Crystal, Symmetry, System, Theory, Remark, Result
"aminated monoclinic HfO2(001), with 3.8 bridging NH2 and 3.8 bridging OH per nm²", -, "O atom (bonded to H and C, and to Hf of the surface; accepting an H bond from N, donating an H bond to O) of intact adsorbed MeOH, coverage 0.95 per nm²", r²SCAN on r²SCAN+rVV10 geometries, "the surface is metastable, as it has a lower form", "Bader charge of O (ground state) -1.26 e; Bader charge of O (with the core hole, counting its charge) -0.81 e; adsorbate's gain of Bader electrons with the core hole (which overstates the charge transfer) 0.18"
"hydroxylated wurtzite ZnO(0001), with 5.6 bridging OH per nm²", -, "surface O atom (bonded to H and Zn; accepting an H bond from N; 0.7 Å above the adsorbate-free surface's top heavy atom) beside the adsorbed product of the step OH* + N2H4 → NHNH2* + H2O, coverage 0.92 per nm²", r²SCAN on r²SCAN+rVV10 geometries, the slab has an unscreened polarization field; the product may have lower forms, "Bader charge of O (ground state) -1.27 e; Bader charge of O (with the core hole, counting its charge) -0.78 e"
(101)-oriented α-cristobalite SiO2 with a single-silanol surface concentration of 4.9 × 10¹⁴ cm⁻², -, "surface O atom (bonded to Si, and to Cu of the adsorbate; 0.2 Å below the adsorbate-free surface's top heavy atom) beside the adsorbed product of the step O-H* + Cu(hfac)2 → O-Cu(hfac)* + Hhfac, at a coverage of 0.61/nm²", r²SCAN on r²SCAN+rVV10 geometries, the product may have lower forms, "Bader charge of O (ground state) -1.39 e; Bader charge of O (with the core hole, counting its charge) -0.82 e; local spin moment of O (ground state) 0.12 μB; local spin moment of O (with the core hole) 0.01 μB"
"hydroxylated hexagonal La2O3(0001), with 10.0 OH per nm²", -, "surface O atom (bonded to 2 H and 2 La; donating an H bond to Cl, donating an H bond to O; 0.2 Å above the adsorbate-free surface's top heavy atom) beside intact adsorbed MoO2Cl2, coverage 0.83 per nm²", r²SCAN on r²SCAN+rVV10 geometries, "one of several forms of this termination; the surface is metastable, as it has a lower form; partly dissociated, with a bond stretched by over 18%; a bond of the surface opens", Bader charge of O (ground state) -1.38 e
TiN(001)/monoclinic HfO2(010)/TiN(001) capacitor with excess oxygen (7.5 atoms/nm²), -, O atom (bonded to 2 Ti at 1.92 to 1.94 Å and 1 Hf at 2.10 Å; bonded to the added Ti; 2.0 Å into the monoclinic HfO2(010) from the electrode's outer plane) at Ti on Hf's site (2.9 Å into the monoclinic HfO2(010) from the electrode's outer plane) in a stack, r²SCAN, one small model of the interface, Bader charge of O (ground state) -1.19 e; gain of electrons on the atom with a core hole (in the bands within about 1 eV of the Fermi level) -0.01
an extra O atom in amorphous TaB2, -, "in one cell, at the most stable site, with nearby atoms B 1.43, Ta 2.07, Ta 2.12, Ta 2.31 Å away", r²SCAN, a learned potential made the glass, Bader charge of O -1.49 e; rough partial volume of O 8.7 Å³; largest displacement of a host atom (one of B) 1.36 Å
hydroxylated α-Al2O3(0001) termination with 15.3 μ-OH/nm², -, "O atom (in a molecule with no bond to the surface; bonded to C; one of 6 alike) of intact adsorbed dicobalt hexacarbonyl tert-butylacetylene, at a coverage of 0.73/nm²", r²SCAN on r²SCAN+rVV10 geometries, "less sure, as electrons probably drifted into a level that the hole pulls down", "Bader charge of O (with the core hole, counting its charge) -0.69 e; adsorbate's gain of Bader electrons with the core hole (which overstates the charge transfer) 0.06"
monoclinic ZrO2, P21/c, "Si on Zr's site next to Ta on Zr's site, charge +1, atom: O with 1 Si at 1.69 Å and 3 Zr at 2.41 to 2.84 Å, 1.7 Å from the defect", r²SCAN, -, Bader charge of O (ground state) -1.52 e; change in the Bader charge of O (from the perfect crystal) -0.16 e
HfSiO4, I41/amd, "B on Si's site next to a vacancy of O, charge +1, atom: O with 1 B at 1.38 Å and 2 Hf at 2.21 to 2.40 Å, 1.4 Å from the defect", r²SCAN, -, Bader charge of O (ground state) -1.51 e; change in the Bader charge of O (from the perfect crystal) -0.03 e
cubic Sc2O3, -, "v_O–Al_Sc pair, 0 charge state, on the 6-fold coordinated Sc site (Sc–O = 2.12 Å)", r²SCAN, the vacancy's electrons may be shared out unevenly, "Bader charge of O (mean over 2 atoms 2.0 Å from the defect's centre) -1.50 e; Bader charge of O (mean over 2 atoms 2.4 Å from the defect's centre) -1.47 e; Bader charge of Sc (one atom 2.5 Å from the defect's centre, the lower in value of 2 sorts there) 1.56 e; Bader charge of Sc (one atom 2.5 Å from the defect's centre, the higher in value of 2 sorts there) 1.81 e; Bader charge of Sc (one atom 2.9 Å from the defect's centre) 1.85 e; Bader charge of O (one atom 3.0 Å from the defect's centre) -1.47 e"
ordered Hf0.5Zr0.5O2, "Pc, monoclinic", "N_O–Ga_Hf pair, polar orthorhombic polymorph, (001) planes occupied alternately by hafnium and zirconium, defect of net charge +2 at the oxygen position 2.12 to 2.24 Å from 2 Hf and 2.15 to 2.26 Å from 2 Zr", r²SCAN, -, Bader charge of O (one atom 3.0 Å from the defect's centre) -1.31 e; Bader charge of Hf (one atom 3.1 Å from the defect's centre) 2.64 e; Bader charge of O (mean over 2 atoms 3.3 Å from the defect's centre) -1.35 e; Bader charge of Zr (one atom 3.3 Å from the defect's centre) 2.66 e; Bader charge of O (one atom 3.4 Å from the defect's centre) -1.35 e; Bader charge of Zr (one atom 3.6 Å from the defect's centre) 2.68 e
"hydroxylated bixbyite In2O3(111), with 3.4 bridging OH per nm²", -, "O atom (in C2H6InO3; bonded to C and O) of the adsorbed product of the step O-InMe2* + O3 → O-InMe(CH2-OOOH)* (earlier: InMe3 binds at O-H and loses Me as CH4), coverage 0.56 per nm²", r²SCAN on r²SCAN+rVV10 geometries, "the product may have lower forms; less sure, as electrons probably drifted into a level that the hole pulls down", "Bader charge of O (with the core hole, counting its charge) -0.34 e; adsorbate's gain of Bader electrons with the core hole (which overstates the charge transfer) 0.32"
bare InP (110) substrate, -, "O atom (bonded to O, and to In of the surface) of intact adsorbed O2, at a coverage of 0.68/nm²", r²SCAN on r²SCAN+rVV10 geometries, a bond of the surface opens, Bader charge of O (ground state) -0.73 e
bare TiN(100), -, "O atom (bonded to C and Si, and to Ti of the surface; O-C 1.42 Å, O-Si 1.78 Å, O-surface Ti 2.10 Å; one of 2 alike) of intact adsorbed Si(OEt)4, coverage 0.86 per nm²", r²SCAN on r²SCAN+rVV10 geometries, -, Bader charge of O (ground state) -1.36 e
bare GaAs (110) substrate, -, "O atom (in H2O; bonded to 2 H, and to Ga of the surface; donating an H bond to O) of reacted H2O2 (split into H2O (on Ga) and O (on As and Ga)), at a coverage of 0.74/nm²", r²SCAN on r²SCAN+rVV10 geometries, other products may be lower, "Bader charge of O (ground state) -1.32 e; Bader charge of O (with the core hole, counting its charge) -0.88 e; adsorbate's gain of Bader electrons with the core hole (which overstates the charge transfer) 0.28"
"AlN(10-10), with one NH2 on each top Al and one H on each top N", -, "O atom (bonded to Mo; accepting an H bond from N; one of 2 alike) of intact adsorbed MoO2Cl2, coverage 1.08 per nm²", r²SCAN on r²SCAN+rVV10 geometries, "less sure, as electrons probably drifted into a level that the hole pulls down", "Bader charge of O (with the core hole, counting its charge) -0.60 e; adsorbate's gain of Bader electrons with the core hole (which overstates the charge transfer) 0.24"